Calculations on YGaN2 (P3m1) (with the lattice vectors of YAlN2) with DFT (PBEsol) yield a bulk modulus of 149 GPa.
With PET-OMAD-S (machine-learned potential), we obtain for Ba5SrS2Se4 (C2/m) a bulk modulus of 41 GPa.
Calculations on Y3Ru2Cu (P4/mmm) with PET-OMat-S (machine-learned potential) yield a bulk modulus of 91 GPa.
With PET-OMAD-S (machine-learned potential), we obtain for HfNb3P4 (Pm-3m) a bulk modulus of 166 GPa.
With DFT (PBEsol), we obtain for BaPt3Ga4 (P4/mmm) a bulk modulus of 102 GPa.
Calculations on BaPd2Ag4 (I4/mmm) with DFT (PBEsol) yield a bulk modulus of 95 GPa.
With r2SCAN meta-GGA, we obtain for MgAg2Sn (P4/mmm) a bulk modulus of 76 GPa.
Calculations on In2S2Se (I4_1md) with PET-OMAD-S (machine-learned potential) yield a bulk modulus of 19 GPa.
Calculations on Mn3Fe (Pm-3m) with r2SCAN meta-GGA yield a bulk modulus of 311 GPa.
With DFT (PBEsol), we obtain for MgScGaS4 (Imma) a bulk modulus of 81 GPa.
Calculations on MgBePb2P2As2 (P1) with SG4 yield a bulk modulus of 57 GPa.
With DFT (PBEsol), we obtain for GaB3As3Sb (Cm) a bulk modulus of 100 GPa.